Q: What does transition-state theory on r2SCAN+rVV10 give for the reaction NMe2* → NMe* + CH3* (ligand's decomposition on a metal; following HNMe2 → NMe2* + H) on bare Pt(111) facet (1.07 nm² supercell) (remark: not checked against measurements; its electronic state is in doubt)?
A: The lg(k/s⁻¹), path start → TS, at 100 °C is -9.7, the lg(k/s⁻¹), path start → TS, at 200 °C is -4.8, the lg(k/s⁻¹), path start → TS, at 300 °C is -1.6 and the lg(k/s⁻¹), path start → TS, at 400 °C is 0.7.

Q: What does r2SCAN+rVV10//rev-vdW-DF2 give for the reaction SiH* → H* + Si* on Si-terminated Mo3Si(110) precovered with 5.9 O per nm² (supercell area of 1.35 nm²) (remark: the same calculation in rev-vdW-DF2 missed its lab check on clean surfaces' barriers; the layer rearranges into a higher form than its reference, and a lower one may exist)?
A: The activation energy (E_a) relative to the adsorbed reactant state is 0.75 eV, the reverse barrier referenced to the products adsorbed separately is 0.57 eV and the transition-state energy relative to that on the clean surface, both referenced to the gas phase is 0.41 eV.

Q: What does DFT-PBEsol give for the band of the symmetric N-H stretch of hydrogen-bonded NH2 bonded to Ru and Si (one mode per cell) at the reacting site after the step Ru(dmbd)(CO)3 → Ru(dmbd)(CO)2* + CO (dmbd = 2,3-dimethylbutadiene) on β-Si₃N₄(0001) (NH₂: 6.0 nm⁻², NH: 6.0 nm⁻²) (1.5 nm² surface cell) (remark: the product may have lower forms)?
A: The mean length of the bonds involved in the stretch is 1.037 Å.

Q: What does r2SCAN+rVV10//rev-vdW-DF2 give for the reaction Ir(CH2CHCH2)3* → Ir(CH2CHCH2)2(CH2CHCH)* + H* on Ir(211) precovered with 5.5 H per nm² (1.82 nm² cell) (remark: the same calculation in rev-vdW-DF2 missed its lab check on clean surfaces' barriers; the barrier may be too high, as the path starts above the reactants' lowest state; any barrier to entering the layer is left out)?
A: The energy of the activated complex relative to the reactant in the gas phase is -3.74 eV.

Task: estimate the r2SCAN ΔSCF on HSE06 geometries result for a Si atom (bonded to 4 O at 1.58 to 1.72 Å; 2.9 Å from the defect's centre; 1.3 Å into the amorphous SiO2 from the interface) at an O vacancy (charge +2; 2.9 Å into the amorphous SiO2 from the interface) in a stack of amorphous SiO2 on amorphous InGaZnO4 (model 2) (remark: atoms' shifts narrowly missed their lab check; one small model of the interface; includes a wider rearrangement of the stack; atoms move off their sites; the frozen core made Si's shifts 12% too large in test molecules; not converged with the cell's size).
Answer: ΔBE (Si 2p, same atom, with defect minus without) 1.03 eV

Task: estimate the HSE06 on r2SCAN geometries result for an O atom (bonded to 2 Ga and 1 Zn; 2.73 Å from the defect) at interstitial H (charge -1; as H on metal; nearest metals Ga at 1.6 Å, Ga at 2.7 Å, Zn at 2.8 Å, Zn at 3.0 Å and Ga at 3.0 Å) in amorphous Ga-Zn oxide (Ga:Zn = 2:1) (remark: such values missed their lab check; a learned potential made the glass; usually not the lowest form at this charge; includes a lasting rearrangement of the glass).
Answer: ¹⁷O C_Q 5.03 MHz

Task: estimate the HSE06 ΔSCF on r2SCAN+rVV10 geometries result for a surface Mg atom (bonded to 5 O, and to B of the adsorbate; level with the adsorbate-free surface's top heavy atom; one of 2 alike) beside reacted B2H6 (rearranged) on bare MgO(100) (coverage 0.71 per nm²) (remark: its lab check passed, but had no case like this; other products may be lower).
Answer: XPS chemical shift of Mg 2p3/2 from the substrate component 0.80 eV

Q: What does rev-vdW-DF2 give for an ordered monolayer of the carboxylic acid C11H5F17O2 (R-COOH → RCOO* + ½ H2, R = 1H,1H,2H,2H-perfluorodecyl) on clean NiAl(110) surface (remark: this kind of calculation missed its lab check)?
A: The grafting density giving the lowest per-molecule energy (of 2.47, 2.89 and 3.46) is 2.89 molecules/nm².

Q: What does r2SCAN + one-dimensional multiphonon theory with HSE06 coupling give for a C substitutional on O (C_O) in monoclinic zirconium(IV) oxide (oxygen site having 3 zirconium neighbours, mean distance 2.09 Å, excess of spin-up over spin-down worth 1 μB at charge +1 and 0 μB at charge 0, charge 0 relaxed to a metastable form) (remark: one charge is never the lowest (negative U); the host also self-traps holes; other routes probably dominate; such values missed their lab check badly, and real capture can be far faster)?
A: The hole capture cross section by direct multiphonon emission at 300 K for the defect in charge state 0 is 9.3e-23 cm².

Task: estimate the (RPA+rSE)@PBEsol//r2SCAN+rVV10 result for the reaction O(surface) + 2 HCl(g) → 2 Cl(surface) + H2O(g) on initially pristine α-Al₂O₃(1-102) after substitution of 2 Cl for each of 6.6 O atoms per nm² (1.22 nm² supercell) (remark: not checked against measurements; a rebuilt layer, which a real surface needn't reach).
Answer: ΔE_r averaged over coverage from 0 to this value -0.52 eV

Q: What does DFT-r2SCAN give for an O atom (bonded to 2 Ga and 1 Zn; 2.74 Å from the defect) at interstitial H (charge -1; as H on metal; nearest metals Zn at 1.6 Å, Zn at 1.7 Å, Ga at 3.2 Å, Ga at 3.2 Å and Ga at 3.5 Å) in non-crystalline Ga-Zn oxide of metal composition Ga:Zn = 1:1 (remark: not checked against measurements; a learned potential made the glass; usually not the lowest form at this charge; includes a lasting rearrangement of the glass; without the cell's charged background, about 0.2 eV higher per unit of positive charge; with the core hole its sign may differ)?
A: The O 1s BE shift (initial state only) vs. mean O BE of the defect-free film is 0.18 eV and the initial-state oxygen 1s core-electron binding energy minus that of the same atom without the defect is 0.33 eV.

Q: What does HSE06-D3(BJ)//r2SCAN+rVV10 give for the etch step (*Ge)3GeBr + Br(g) → (*Ge)2GeBr2 + *Ge• (Br• breaking the Ge-Ge back bond) on Ge(111) with one H on each top Ge atom (1.25 nm² supercell) (remark: not checked against measurements; its electronic state is in doubt; without the halogen atom's spin-orbit coupling)?
A: The ΔE from the separated reactants to the product is -0.59 eV.

Q: What does r2SCAN on HSE06 geometries give for Mg on Al's site next to interstitial H in wurtzite AlN (P63mc) (charge +1, spin 1/2, about Cs symmetry)?
A: The sum of Al atomic spin populations is -0.01 electrons, the sum of H atomic spin populations is 0.00 electrons, the sum of Mg atomic spin populations is 0.02 electrons and the sum of N atomic spin populations is 0.99 electrons.

Task: estimate the r2SCAN+rVV10 result for a surface Hf atom (bonded to 6 O, and to N of the adsorbate; 1.0 Å below the adsorbate-free surface's top heavy atom) beside intact adsorbed N2H4 on bare (001) surface of monoclinic HfO₂ (at a coverage of 0.95/nm²) (remark: the surface is metastable, as it has a lower form).
Answer: minimum bond distance r_min(Hf–O) 2.02 Å, longest Hf-O bond distance 2.80 Å and Hf–N(ads) bond length 2.40 Å

Task: estimate the transition-state theory with Eckart tunneling on PW6B95-D3(BJ)//ωB97X-D3(BJ) result for the gas-phase ligand exchange Al(CH3)2Cl + SnCl4 → Al(CH3)Cl2 + Sn(CH3)Cl3 (remark: not checked against measurements; overstated, as the saddle lies below the reactants).
Answer: decadic logarithm of the reaction rate constant in cm³ per molecule per second at 100 °C in the high-pressure limit -14.1, decadic logarithm of the reaction rate constant in cm³ per molecule per second at 200 °C in the high-pressure limit -14.4, decadic logarithm of the reaction rate constant in cm³ per molecule per second at 300 °C in the high-pressure limit -14.5 and decadic logarithm of the reaction rate constant in cm³ per molecule per second at 400 °C in the high-pressure limit -14.5

Task: estimate the DFT-HSE06 result for a vacant Ge site near the interface between a SiO₂ layer and the underlying Si₀.₇₅Ge₀.₂₅(001) held at the in-plane lattice constant of Si (z = 4.7 Å into Si₀.₇₅Ge₀.₂₅, with z = 0 at interface 2, site surrounded by 1 Ge and 3 Si nearest neighbours) (remark: one site in one model; a nearby site is lower; a lower state of another sort isn't counted; the defect moves or rebonds away from this site; not converged with the cell's size; this method missed its lab check; includes rebonding).
Answer: ε_vert(0→-1) − E_VBM(Si₀.₇₅Ge₀.₂₅) 0.58 eV, E_rel (q: 0 → -1, after the vertical transition) 0.32 eV, ε_vert(-1→0) − E_VBM(Si₀.₇₅Ge₀.₂₅) 0.17 eV, E_rel (q: -1 → 0, after the vertical transition) 0.09 eV and configuration coordinate displacement ΔQ for the 0/-1 transition 11.6 amu^½ Å